aluminium nitride (AlN) (P63mc), cleavage fracture on a (10-10) plane decorated with B_Al substitutional defects, wurtzite structure, 1.62 B per nm² or 1 per 4 primitive cells of the plane, neutral cell, cut between atomic planes 1.79 Å apart, with Al and N outermost on both sides by r2SCAN meta-GGA (remark: not checked against measurements) => change in the rigid work of separation per B atom (from the pure crystal's) -0.39 eV, peak traction (in rigid separation) 44.5 GPa, relative change in the peak traction (from the pure crystal's) 0.0 %
copper (Cu) (Fm-3m), cleavage fracture along a (111) sheet of B_i defects, 4.52 B per nm² or 1 per 4 primitive cells of the plane, neutral cell, cut between atomic planes 2.06 Å apart by PBEsol on rescaled r2SCAN geometries (remark: not checked against measurements) => change in the rigid work of separation per B atom (from the pure crystal's) 0.68 eV, peak traction (in rigid separation, estimated at r2SCAN's peak opening) 26.1 GPa, relative change in the peak traction (from the pure crystal's, estimated at r2SCAN's peak opening) 10.1 %